First-principles data

crystal & space group & functional & remark & energy relative to the Ama2 structure [meV/atom] \\
\hline
AgAlS2 & R3m & DFT (r2SCAN) & - & -21.83 \\
CrBrI2 & Cmcm & DFT (r2SCAN) & not the ground state; doubtful: it includes the strain energy of another functional's geometry & -4.15 \\